According to DFT (PBEsol), a cluster of 6 Rh atoms on Si(111) with each top Si atom bonded to one CH3 (lowest-lying isomer found, unreacted with the support) (remark: the same calculation in r2SCAN+rVV10 missed its lab check; may include a change of the surface itself; rests on an intact structure that is metastable against reacting with the surface) has a formation energy per atom relative to the bulk metal of 2.60 eV, an energy released per atom on forming the adsorbed cluster from free gas-phase atoms (positive if exothermic) of 4.07 eV and a ΔE of fission into supported clusters of size 3 and 3 of 3.97 eV.
At the DFT (PBEsol) level, a 2-atom Mo cluster on the bare m-HfO2(-111) surface (lowest-lying isomer found, unreacted with the support) (remark: the same calculation in r2SCAN+rVV10 missed its lab check) shows a formation energy per atom relative to the bulk metal of 3.37 eV and an energy released per atom on forming the adsorbed cluster from free gas-phase atoms (positive if exothermic) of 3.75 eV.
At the DFT (PBEsol) level, 5-atom Au cluster on a free-standing MoS2 monolayer with 1/16 of the top-layer S atoms removed (lowest-lying isomer found, unreacted with the support) (remark: the same calculation in r2SCAN+rVV10 missed its lab check) shows a formation energy per atom relative to the bulk metal of 0.93 eV and an energy released per atom on forming the adsorbed cluster from free gas-phase atoms (positive if exothermic) of 2.80 eV.
At the DFT (PBEsol) level, 2-atom Au cluster on the TiN(111) surface terminated with a monolayer of O substituting for the next N layer (lowest-lying isomer found, unreacted with the support) (remark: the same calculation in r2SCAN+rVV10 missed its lab check; an idealized termination) shows a formation energy per atom relative to the bulk metal of 2.02 eV and an energy released per atom on forming the adsorbed cluster from free gas-phase atoms (positive if exothermic) of 1.71 eV.
At the r²SCAN+rVV10 level, Co_4 cluster on the clean distorted cubic TaN(100) surface (lowest-lying isomer found, unreacted with the support) (remark: this method missed its lab check; the slab's magnetism may be an artefact; a soft, vacancy-free slab, unlike the real crystal; the flat form isn't level; the reference is hcp Co, though this method puts fcc lower) shows a formation energy per atom relative to the bulk metal of 1.36 eV.
At the DFT (PBEsol) level, SiO2(101)-supported Mo_2 (α-cristobalite phase, 2.4 –OSiMe3 and 2.4 –OH per nm² of surface) (lowest-lying isomer found, unreacted with the support) (remark: the same calculation in r2SCAN+rVV10 missed its lab check; may include a change of the surface itself; an atom lies within the surface; rests on an intact structure that is metastable against reacting with the surface) shows a formation energy per atom relative to the bulk metal of 4.42 eV and an energy released per atom on forming the adsorbed cluster from free gas-phase atoms (positive if exothermic) of 2.69 eV.